Calculated properties

Compound	Space group	Case	Theory	Remark	Result
orthorhombic YZn6Zr5	Immm	(0 0 1) face, thickness t = 7.1 Å	DFT (PBEsol)	-	computed bandgap energy 0.0 eV
Ga3AlAs3Sb	R3m	neutral Sb vacancy (next to 3 Al and 1 Ga), 48-atom cell, from the pure elements	DFT (PBEsol)	doubtful	formation enthalpy 2.0 eV
FePt3Ni4	Immm	(010) surface, 3.7 Å film	hybrid DFT (HSE06)	-	work function Φ 4.8 eV
NiPd3Cu2Sn2	Pmmm	-	DFT (PBEsol)	-	atomic volume 15 Å³ per atom
Ti4CrGe3	I4/mcm	(101) surface, 8.8 Å film	HSE12s	doubtful: it includes the strain energy of another functional's geometry	surface energy σ 2.1 J/m2
orthorhombic Br2CuLi4N	Immm	(1 0 0) face, thickness t = 7.3 Å	r²SCAN+D4	-	surface energy σ 0.8 J/m2
trigonal Co3NiRh2	P3m1	(11-20) face, thickness t = 5.1 Å	hybrid DFT (HSE06)	-	magnetic moment per atom 1.6 Bohr magnetons per atom
Au3Ag4	-	(001) film, about 12 Å thick, with Hg for the outermost Ag	DFT (PBEsol)	-	average DOS within approximately ±0.2 eV of the Fermi level 0.280 states/eV per atom
hexagonal Ba2Cu6P3	P-62m	-	hybrid DFT (HSE06)	-	average DOS within approximately ±0.4 eV of the Fermi level 0.134 states/eV per atom
2H-S2Sn	P-3m1	cobalt at the tin position (Co_Sn), 1-in-9 replacement	mBEEF	doubtful: it includes the strain energy of another functional's geometry	ΔE_sub 1.4 eV
tetragonal Co2Ni4Zr	I4/mmm	(1 0 1) face, thickness t = 3.7 Å	HISS	doubtful	work function Φ 4.4 eV
β-Al2TiO5	Cmcm	Ni substituting for Al, 25% Ni	hybrid DFT (HSE06)	-	computed largest E_g near the Fermi energy 1.969 eV; computed occupied-unoccupied gap 1.969 eV; net spin magnetisation per cell 1 μB; largest local magnetic moment (spin contribution) 0.896 μB
rhombohedral O3ScV	R-3	(0001) face, thickness t = 9.3 Å	DFT (r2SCAN)	-	mean nearest-neighbor separation 1.970 Å; slab thickness between the outermost nuclei 6.956 Å; shortest interatomic distance 1.858 Å
rhombohedral Ca3Ni7Si2	R-3m	-	optB88-vdW	-	average DOS within approximately ±0.4 eV of the Fermi level 0.560 states/eV per atom
Zr4RhGa	I422	(100) surface, 16.6 Å film	OFR2	-	average DOS within approximately ±0.2 eV of the Fermi level 0.996 states/eV per atom
tetragonal OS5W2	I4/mmm	-	SOGGA	-	Debye temperature (elastic) 353.1 K